centrosymmetric orthorhombic (Pbcn) HfO₂ with Al dopants on 6.25% and Nb dopants on 6.25% of the metal sites, clamped to the polar phase's (001) plane at 0% biaxial strain, in its own lowest orientation, one quasi-random Hf28Al2Nb2O64 cell; r2SCAN+rVV10; effective coordination number of Al 5.8; average bond length l_av of Al 1.966 Å; effective coordination number of Hf 5.8; average bond length l_av of Hf 2.091 Å; effective coordination number of Nb 5.6; average bond length l_av of Nb 1.990 Å
monoclinic (P21/c) HfO2 with Al on 3.12% of the cation sites and P on 3.12% of the cation sites, stress-free, one quasi-random Hf30AlPO64 cell; r2SCAN+rVV10; effective coordination number of Al 5.7; average bond length l_av of Al 1.953 Å; effective coordination number of Hf 6.5; average bond length l_av of Hf 2.117 Å; effective coordination number of P 4.0; average bond length l_av of P 1.559 Å